DFT results

CoAl (cobalt aluminide) in Pm$\bar{3}$m, He$_{i}$ migration, at the highest saddle for diffusion in three dimensions, He next to 1 Al and 1 Co | r²SCAN (remark: run without spin, though r2SCAN would give the crystal moments) | energy ħω of the lower of the two He modes transverse to the diffusion path (frozen lattice) 54 meV | higher vibrational energy ħω of He perpendicular to the migration path (host atoms fixed) 111 meV